Computed values

one O atom on freestanding graphene with a single-ring hole passivated by 6 F atoms, one on each rim atom
functional: r2SCAN+rVV10
remark: not checked against measurements; roughly relaxed, and needn't be a minimum or a saddle
energy at the narrowest point of the widest pore, relative to the free atom: 1.66 eV

one Ca atom on free-standing monolayer GaS with one S vacancy in the upper face
functional: r2SCAN+rVV10
remark: this method missed its lab check
saddle-point energy for permeation relative to the free atom: -1.04 eV
ΔETS for passing through the sheet (ref. bulk Ca): 1.19 eV
transition-state energy for passing through the sheet, relative to an adatom on the pristine sheet: 0.76 eV

V adatom on a free-standing 1T-TiS2 monolayer with a nearest-neighbour S divacancy across the layer, one vacancy in the top and one in the bottom face
functional: RPBE on r2SCAN+rVV10 geometries
remark: the same calculation in r2SCAN+rVV10 missed its lab check; the empty opening is metastable
saddle-point energy for permeation relative to the free atom: -2.83 eV
transition-state energy for passing through the sheet, relative to an adatom on the pristine sheet: 1.58 eV

one H atom on free-standing graphene with a divacancy
functional: RPBE-D3(0) on r2SCAN+rVV10 geometries
remark: r2SCAN+rVV10 missed the one such barrier measured; partly strain, at r2SCAN+rVV10's lattice constant
saddle-point energy for passage through the sheet relative to the isolated atom: -2.07 eV
energy relative to ½ H2 at the transition state for passing through: 0.22 eV
energy relative to an adatom on the pristine sheet, at the transition state for passing through: -1.24 eV

one S atom on free-standing monolayer 1H-WSe2 with one Se vacancy in the upper face
functional: rev-vdW-DF2 on r2SCAN+rVV10 geometries
remark: r2SCAN+rVV10 missed the one such barrier measured; bonds of the sheet break open; partly strain, at r2SCAN+rVV10's lattice constant
saddle-point energy for passage through the sheet relative to the isolated atom: 0.34 eV
energy relative to an adatom on the pristine sheet, at the transition state for passing through: 2.13 eV

one Zr atom on free-standing 1H-MoS2 single layer with one column of S (upper and lower) substituted by O
functional: HSE06+rVV10 on r2SCAN+rVV10 geometries
remark: the same calculation in r2SCAN+rVV10 missed its lab check
saddle-point energy for permeation relative to the free atom: -2.60 eV
transition-state energy for passing through the sheet, relative to an adatom on the pristine sheet: 0.53 eV

one F atom on free-standing monolayer 1H-WS2 with one S vacancy in the upper face
functional: r2SCAN+rVV10
remark: r2SCAN+rVV10 missed the one such barrier measured; bonds of the sheet break open
saddle-point energy for passage through the sheet relative to the isolated atom: 2.01 eV
energy relative to ½ F2 at the transition state for passing through: 2.85 eV
energy relative to an adatom on the pristine sheet, at the transition state for passing through: 3.32 eV

one Br atom on freestanding graphene perforated by a six-carbon, single-hexagon pore
functional: r2SCAN+rVV10
remark: not checked against measurements; roughly relaxed, and needn't be a minimum or a saddle
energy at the narrowest point of the widest pore, relative to the free atom: -2.14 eV

single C atom interacting with a perfect free-standing graphene monolayer
functional: rev-vdW-DF2 on r2SCAN+rVV10 geometries
remark: r2SCAN+rVV10 missed the one such barrier measured; bonds of the sheet break open; changing places with one of the sheet's atoms may be far easier; changing places with one of the sheet's atoms is probably far easier; partly strain, at r2SCAN+rVV10's lattice constant
saddle-point energy for passage through the sheet relative to the isolated atom: 1.25 eV

one H atom on free-standing monolayer h-BN with a four-atom hole (one B and its three neighbours)
functional: r2SCAN+rVV10
remark: r2SCAN+rVV10 missed the one such barrier measured; bonds of the sheet break open
saddle-point energy for passage through the sheet relative to the isolated atom: -1.59 eV
energy relative to ½ H2 at the transition state for passing through: 0.74 eV
energy relative to an adatom on the pristine sheet, at the transition state for passing through: -1.52 eV

lone Br atom on free-standing monolayer h-BN with a four-atom defect hole consisting of one N site and its three neighbouring sites
functional: r2SCAN+rVV10
remark: r2SCAN+rVV10 missed the one such barrier measured; bonds of the sheet break open; the top is no saddle, but the path's highest minimum
saddle-point energy for passage through the sheet relative to the isolated atom: -2.33 eV
energy relative to ½ Br2 at the transition state for passing through: -1.17 eV
energy relative to an adatom on the pristine sheet, at the transition state for passing through: -1.81 eV

single Cd atom on unsupported graphene with a six-carbon hole (one ring) functionalized with F, one per rim atom on all 6 rim atoms
functional: HSE06+rVV10 on r2SCAN+rVV10 geometries
remark: the same calculation in r2SCAN+rVV10 missed its lab check
saddle-point energy for permeation relative to the free atom: 2.96 eV
transition-state energy for passing through the sheet, relative to an adatom on the pristine sheet: 3.14 eV

one F atom on a free-standing h-BN sheet, one layer thick, with a 21.8° tilt boundary of pentagonal and heptagonal rings containing N–N bonds, relaxed defect asymmetric between its two sides, one designated the upper
functional: HSE06-D3(BJ) on r2SCAN+rVV10 geometries
remark: r2SCAN+rVV10 missed the one such barrier measured; bonds of the sheet break open; partly strain, at r2SCAN+rVV10's lattice constant
saddle-point energy for passage through the sheet relative to the isolated atom: 1.55 eV
energy relative to ½ F2 at the transition state for passing through: 2.31 eV
energy relative to an adatom on the pristine sheet, at the transition state for passing through: 2.64 eV

one Se atom on free-standing monolayer 1H-MoS2 with O in place of one S of the upper face
functional: rev-vdW-DF2 on r2SCAN+rVV10 geometries
remark: r2SCAN+rVV10 missed the one such barrier measured; bonds of the sheet break open; new bonds form within the sheet; partly strain, at r2SCAN+rVV10's lattice constant
saddle-point energy for passage through the sheet relative to the isolated atom: 5.21 eV
energy relative to an adatom on the pristine sheet, at the transition state for passing through: 6.86 eV

one W atom on free-standing single-layer 1H-MoS2 with a lone substitutional Nb on one Mo position
functional: RPBE on r2SCAN+rVV10 geometries
remark: the same calculation in r2SCAN+rVV10 missed its lab check; the path crosses beside the opening
saddle-point energy for permeation relative to the free atom: -0.78 eV
transition-state energy for passing through the sheet, relative to an adatom on the pristine sheet: 0.53 eV